DFT results

Calculations on an O atom (neighbours Ga at 1.88 Å (which has 4 O), Zn at 1.98 Å (4 O), In at 2.24 Å (7 O); 2.75 Å from the defect) at an O vacancy (charge +1; the missing O was bonded to 1 In, 2 Ga and 1 Zn; nearest metals Ga at 1.8 Å, Ga at 1.9 Å, In at 2.7 Å, Zn at 2.9 Å and Zn at 3.7 Å) in amorphous InGaZnO4 of low density (5.24 g/cm³) with r²SCAN (remark: not checked against measurements; a learned potential made the glass; this form is never the stable one in HSE06) yield an A$_{iso}$(¹⁷O) of -29.1 MHz, a principal value of A(¹⁷O) with the smallest magnitude of -16.9 MHz, an intermediate-magnitude principal value of the ¹⁷O hyperfine tensor of -17.4 MHz and a largest-magnitude ¹⁷O A-tensor principal component of -53.1 MHz.